Simulation summary

## V-Mn compound V10Mn [C2/m, #12], (001) surface plane, t_film = 9.7 Å
HSE06 results
remark: doubtful: it includes the strain energy of another functional's geometry
surface formation energy: 2.85 J m⁻²

## Be3N2 [P63/mmc], (10-10) surface, 4.9 Å film
LDA results
remark: doubtful: it includes the strain energy of another functional's geometry
surface formation energy: 2.28 J m⁻²

## Cd3Mg3S4Te2 [P3m1, #156], substitutional As impurity at the Te site (As(Te)) (next to 3 Cd and 1 Mg), 1/8 substitution
PBEsol results
energy of substitution: 0.96 eV

## cadmium mercury zinc selenide (Cd2HgZn3Se6) [P3m1, #156], neutral H interstitial (H(i)), supercell size: 36 atoms
RS-DDH results
calculated widest gap in the density of states around EF: 0.492 eV
calculated HOMO-LUMO energy gap ΔEHL: 0.000 eV

## beryllium zinc sulfide (BeZnS2) [I-42d, #122], neutral Be vacancy defect (Vac(Be)), supercell size: 32 atoms
TASK results
remark: doubtful: the moment doesn't fit the electron count, so bands are partly filled on this k-mesh
net spin magnetization integrated over the cell: 0.503 μ_B
maximum atom-resolved spin moment: 0.057 μ_B

## manganese diantimonide (MnSb2) [Pa-3, #205]
r2SCAN results
density of states within about 0.4 eV of the Fermi energy: 0.373 states/eV per atom
spin polarisation near the Fermi level: 12.28 %
modulus of rigidity (Hill average): 28.56 GPa
modulus of elasticity (Hill average): 73.97 GPa
C11: 112.0 GPa
C12: 34.27 GPa

## niobium gallium carbide (Nb2GaC) [R-3m, #166], (11-20) surface plane, t_film = 7.8 Å
PBEsol results
surface formation energy: 2.65 J m⁻²

## AlGa3BAs5 [Cm, #8], (010) surface plane, t_film = 7.7 Å
r2SCAN results
VBM depth below vacuum: 5.27 eV

## Sc-Pt-Ga compound Sc3Pt2Ga3 [P-62m, #189], (10-10) surface plane, t_film = 6.1 Å
optB88-vdW results
E_vac − EF: 3.79 eV

## strontium aluminate (SrAl2O4) [C2, #5]
HSE06+BSE results
refractive index at 589 nm including excitonic effects: 1.766
experiment: SrAl2O4 (P21): refractive index = 1.649 (at 589 nm, least principal value)

## Cd2Zn5S7 [R3m], neutral Zn vacancy (site 1 of 5), 42-atom cell
r2SCAN results
mean outward relaxation of the nearest neighbours around the defect: -0.023 Å
largest host-atom relaxation distance: 0.232 Å

## Ca2Hf3O8 [C2/m]
r2SCAN results
volume: 14.0 Å³ per atom

## hafnium niobium carbide (Hf2NbC3) [P-3m1, #164], (10-10) surface plane, t_film = 8.4 Å
r2SCAN+SOC results
remark: doubtful: it includes the strain energy of another functional's geometry
surface formation energy: 3.69 J m⁻²

## Ta-Nb-W compound TaNb2W3 [P4/mmm, #123], (110) surface plane, t_film = 6.8 Å
PET-OMat-S (machine-learned potential) results
surface formation energy: 2.76 J m⁻²

## hafnium rhodium silicide (HfRhSi) [Pnma, #62]
HSE06 results
density of states within about 0.4 eV of the Fermi energy: 0.487 states/eV per atom

## calcium silver gold arsenide (Ca2AgAuAs2) [P-6m2, #187], (11-20) surface plane, t_film = 8.8 Å
PBEsol results
VBM depth below vacuum: 4.09 eV